DFT results

Formula & Symmetry & Theory & DOS at the Fermi level (SOC included) [per eV per atom] & E_coh with spin-orbit coupling [eV per atom] \\
\hline
NbNiRuIr & #47 & r²SCAN & 0.56 & 6.25 \\